Crystal, Symmetry, Functional, BSE binding energy of the lowest singlet exciton [eV], E(first bright exciton) − E(S1) [meV], First bright exciton's total oscillator strength [per nm³], "Oscillator strength f of the lowest-energy bright exciton, maximized over light polarization [per nm³]"
KRbS, Pnma, the Bethe-Salpeter equation (on r²SCAN's bands), 0.443, 59, 0.85, 2.6